We ran r2SCAN on AlSi6 [Pmm2, No. 25] (non-spin-polarized) and found that its formation energy is 0.0 eV/atom.
When BiAuHfTe4 [C2/m] is calculated with r²SCAN+rVV10, the formation energy is -0.4 eV/atom.
When Ti3PtP2 [Pmn21, No. 31] is calculated with r²SCAN+rVV10, the formation energy is -1.1 eV/atom.
We ran r²SCAN+rVV10 on BiPtS3 [P3] and found that its formation energy is -0.4 eV/atom.